First-principles data

trigonal Fe6Co5Pt intermetallic (space group P-3m1, trigonal), Ni on the Fe site (Ni_Fe) (next to 8 Co and 6 Fe), 1 in 18 by r2SCAN -> near-Fermi-level density of states (DOS, window half-width ≈ 0.4 eV) 0.607 states/eV per atom, degree of spin polarisation around E_F -55.17 %, cell spin magnetic moment 81.85 μB, max. atomic spin moment m_s 3.192 μB
monoclinic Ti2NiPd3Si2Ge2 (space group C2, monoclinic) by r2SCAN -> near-Fermi-level density of states (DOS, window half-width ≈ 0.4 eV) 0.578 states/eV per atom, enthalpy of mixing ΔH_mix from the I4mm end members TiNi2SiGe and TiPd2SiGe 10.11 meV atom⁻¹
tetragonal Rh4NiZnIn2 intermetallic (space group P4/mmm, tetragonal), neutral In antisite on the Zn site (In_Zn), 32-atom cell by r2SCAN -> mean outward relaxation of the nearest neighbours around the defect 0.035 Å, largest displacement of a host atom 0.035 Å
orthorhombic Si4GeSn3 (space group Pmm2, orthorhombic) by PBEsol -> near-Fermi-level density of states (DOS, window half-width ≈ 0.4 eV) 0.096 states/eV per atom